Calculated properties

According to r2SCAN+rVV10//rev-vdW-DF2, SiH3SiHSiH3 adsorbed on Si-terminated MnP-type RhSi(011) (axes b < a < c) precovered with 4.4 PF3 per nm² (1.58 nm² surface supercell) (remark: the same calculation in rev-vdW-DF2 missed its lab check on clean surfaces; an adsorbed state may be short-lived) has a formation energy relative to SiH₄(g) and H₂(g) of 0.00 eV. According to rev-vdW-DF2, C2H5 adsorbed on Ru(0001) precovered with 11.8 F per nm² (1.02 nm² cell) (remark: this method missed its lab check on clean surfaces; the layer rearranges into a higher form than its reference, and a lower one may exist) has a formation energy relative to CH₄(g) and H₂(g) of 1.53 eV and a change in adsorption energy relative to the clean surface (positive = weaker binding) of 0.79 eV.